DFT results

rev-vdW-DF2 gives GeSb2S4 [R3m] a formation energy per atom of -0.33 eV per atom. PBEsol predicts that the copper beryllium arsenide CuBeAs [P63/mmc] has a formation energy per atom of 0.25 eV per atom. PBE gives PZT 50/50 (Pb2ZrTiO6) [P4mm] a formation energy per atom of -2.42 eV per atom. PET-OMat-S (machine-learned potential) gives Sn3Ge2Si [Imm2] a formation energy per atom of 0.06 eV per atom.